Q: What does DFT-PBEsol give for wurtzite AlN containing 16.7 at.% neodymium relative to total cations (stress-free, single Al$_{40}$Nd$_{8}$N$_{48}$ special quasirandom structure, collective polarization reversal through the hexagonal-BN-like intermediate) (remark: the same calculation in r2SCAN+rVV10 missed its lab check; real films switch at far lower fields)?
A: The homogeneous-switching coercive field from the path's steepest slope, forward is 31.5 MV/cm and the intrinsic coercive field from max. dE/dP along the path, backward switching is 28.2 MV/cm.

Q: What does transition-state theory on ωB97M-V//r²SCAN+rVV10 give for Mo(CO)6 adsorbed on a full inhibitor layer of butanal (bound by butanal → C4H8O*; 0.9 per nm²) on amorphous Si$_{3}$N$_{4}$ surface with 4.3 NH$_{2}$ nm⁻² and 4.3 NH nm⁻² (supercell area 1.16 nm², p$_{gas}$ = 10 Pa) (remark: not checked against measurements; one patch of a glass that a learned potential made; the slab has a lower form; with estimated vibrations)?
A: The lg θ$_{eq}$ for molecular adsorption at 250 °C, with no reactions considered is -7.0.

Q: What does DFT (r2SCAN) give for the In$_\text{Sn}$-v$_\text{O}$ complex in rutile tin(IV) oxide (charge-state-specific ground-state geometry) (remark: not checked against measurements)?
A: The P$_{min}$ (q = +1, E$_{F}$ at VBM), lowest principal value of the elastic dipole tensor P$_{ij}$ (P > 0 for expansion) is -1.8 eV, the middle eigenvalue of the elastic dipole tensor, charge state +1, E$_{F}$ at the valence band maximum (positive for lattice expansion) is 7.6 eV and the largest principal elastic dipole component, q = +1, Fermi level referenced to and set at the VBM (positive sign for lattice dilation) is 10.7 eV.

Q: What does r²SCAN-D4//ωB97X-D3(BJ) give for the gas-phase dissociative electron attachment e⁻ + AlMe(AsH3) → Al(AsH3) + CH3⁻ (remark: not checked against measurements)?
A: The E$_{th}$ (thermochemical, 0 K) is 2.71 eV.

Q: What does hybrid DFT (HSE06) give for the B$_\text{Si}$-B$_\text{Si}$ complex in 3C-carborundum (charge-state-specific ground-state geometry) (remark: not checked against measurements)?
A: The hydrostatic strain-induced shift in formation energy for charge state q = -1 at ΔV/V = -1.5%, with E$_{F}$ at the valence band maximum is -230 meV, the hydrostatic strain-induced shift in formation energy for charge state q = -1 at ΔV/V = +1.5%, with E$_{F}$ at the valence band maximum is 216 meV, the change in defect formation energy at +2% biaxial strain in the (001) plane, most favorable orientation, charge state -1, Fermi level at the VBM is 175 meV, the formation enthalpy change of the defect in charge state -1 with uniaxial loading along [110] to -1% strain, preferred orientation, Fermi energy at the valence-band edge is -207 meV and the formation enthalpy change of the defect in charge state -1 with uniaxial loading along [110] to +1% strain, preferred orientation, Fermi energy at the valence-band edge is 17 meV.

Q: What does hybrid DFT (HSE06) give for Pca2₁ Hf$_{0.5}$Zr$_{0.5}$O$_{2}$ with Sc on 12.5% and Ta on 12.5% of the cation sites (stress-free, one Hf$_{12}$Zr$_{12}$Sc$_{4}$Ta$_{4}$O$_{64}$ SQS, monodomain, 1 = long axis, 3 = polarization direction with fluorite as the nonpolar reference) (remark: not checked against measurements)?
A: The stiffness coefficient C11 is 330 GPa, the stiffness coefficient C22 is 402 GPa, the stiffness coefficient C33 is 394 GPa, the stiffness coefficient C23 is 125 GPa, the stiffness coefficient C13 is 87 GPa and the stiffness coefficient C12 is 124 GPa.

Task: estimate the r²SCAN+rVV10 on r²SCAN geometries result for (111) cleavage of cubic zinc monosulfide (ZnS) in F-43m, no. 216 (split across an interplanar gap of 2.34 Å, exposing zinc on one face and sulfur on the opposite face) (remark: not checked against measurements; may be of another magnetic state; may depend on the slab's thickness).
Answer: Griffith work of fracture after relaxation in a 1×1 in-plane cell (both fracture surfaces together) 3.43 J m-2 and unrelaxed cleavage energy (total for both faces) 3.54 J m-2

Task: estimate the HSE06 on r²SCAN geometries result for an O atom (neighbours In at 2.16 Å (which has 6 O), In at 2.19 Å (6 O), In at 2.20 Å (4 O), In at 2.24 Å (6 O); 3.47 Å from the defect) at interstitial H (charge -1; as H on metal; nearest metals Zn at 1.8 Å, In at 1.8 Å, In at 2.6 Å, In at 3.2 Å and Ga at 3.3 Å) in amorphous InGaZnO$_{4}$ (a-InGaZnO$_{4}$) (remark: such values missed their lab check; a learned potential made the glass; usually not the lowest form at this charge; includes a lasting rearrangement of the glass).
Answer: C_Q(¹⁷O) -1.21 MHz and electric field gradient asymmetry parameter 0.31

Task: estimate the RPBE result for an ordered alloy with Si on 1 of 8 Ga sites in GaAs in F-43m (neutral Ga7SiAs8 cell of symmetry F-43m, in tension along [111], other stresses relaxed).
Answer: true stress at 1% tensile strain 0.59 GPa, true stress at 2.5% tensile strain 1.82 GPa, true stress at 5% tensile strain 3.85 GPa, true stress at 7.5% tensile strain 5.67 GPa, true stress at 10% tensile strain 7.18 GPa and true stress at 12.5% tensile strain 8.27 GPa

Q: What does BEEF-vdW on rescaled rev-vdW-DF2 geometries give for a single molybdenum atom substituted into the rhodium lattice 1.8 Å beneath the (100) face (remark: the same calculation in rev-vdW-DF2 missed its lab check on pure metals)?
A: The Mo_Rh defect formation energy with chemical potentials from solid Mo and solid Rh is -1.20 eV and the segregation energy relative to the equivalent site 3.7 Å below the surface (negative if this site is favored) is -0.43 eV.

Q: What does r²SCAN molecular dynamics give for the Ge primary knock-on atom (PKA) in cubic SiGe in F-43m, no. 216 (primary knock-on atom with 4 bonds to Si, directed along [-0.2 -1 -0.57], 29° from head-on with a bonded neighbor, aimed 1.2 Å wide of the Si atom 2.1 Å ahead, 144-atom system at 0 K) (remark: not checked against measurements)?
A: The minimum recoil energy to leave any persistent lattice defect is 21.6 eV and the TDE for Frenkel pair production (PKA or any other atom) is 21.6 eV.

Task: estimate the DFT (r2SCAN) result for an O atom (bonded to 1 In and 3 Zn; 2.56 Å from the defect) at an O vacancy holding two H (charge 0; as two H on metals; the missing O was bonded to 2 In and 2 Zn; nearest metals Zn at 1.9 Å, Zn at 2.3 Å, In at 2.4 Å, In at 2.6 Å and Zn at 2.7 Å) in amorphous indium-zinc oxide (1:3 In:Zn) (remark: such values missed their lab check; a learned potential made the glass; includes a lasting rearrangement of the glass; the sign means little, as η is near 1).
Answer: C_Q(¹⁷O) -2.69 MHz and electric field gradient asymmetry parameter 0.94

Task: estimate the rev-vdW-DF2 result for H$_{2}$O on Br-precovered Mo(110) (6.2 Br/nm²) (simulation cell of 1.12 nm² in the surface plane) (remark: this method missed its lab check on clean surfaces).
Answer: adsorption energy ΔE$_{ads}$ (exothermic negative) -0.67 eV and shift in adsorption energy vs. the clean surface (positive if weaker) 0.01 eV

Task: estimate the PBE0-D3(BJ) result for the gas-phase reaction Ru(MeCp)(dmpd) + NH3 → Ru(dmpd)(NH2) + MeCpH (dmpd: 2,4-dimethylpentadienyl) (remark: not checked against measurements).
Answer: reaction enthalpy change, ΔH$_{rxn}$ (298 K) 233.9 kJ mol⁻¹ and ΔrS(298 K, 1 bar) 46 J/(mol K)

Q: What does RPBE//rev-vdW-DF2 give for Nb(CH$_{3}$)$_{3}$Cl(ads) on NbSi$_{2}$(10-12) with Si termination (remark: the same calculation in rev-vdW-DF2 missed its lab check; some starts fell apart, so it may be short-lived)?
A: The formation energy relative to Nb(s), CH$_{4}$(g), HCl(g) and H$_{2}$(g) is 1.96 eV.

Q: What does LC-ωPBE give for a C dangling bond (backed by three Si, a C adatom over a second-layer C) near the interface of SiO2 on the polar faces of 4H-SiC (0.5 Å into the amorphous SiO2 from interface 1, the Si face, (0001), of 4H-SiC against SiO2, total charge 0, reaction: C• + H2 → C-H + H) (remark: one path at one site in one model; the released atom ends up bonded, not free; the same calculation in HSE06 missed its lab check)?
A: The E$_{IS}$ − E(DB⁰) − E(H$_{2}$, gas) is 0.11 eV, the TS energy referenced to the separated reactants, neutral dangling bond and gas-phase H$_{2}$ is 0.78 eV, the relative energy of the final state (zero: separated neutral dangling bond and H$_{2}$ gas molecule) is -2.30 eV and the ΔE$_{rxn}$ (separated reactants → separated products) is -0.19 eV.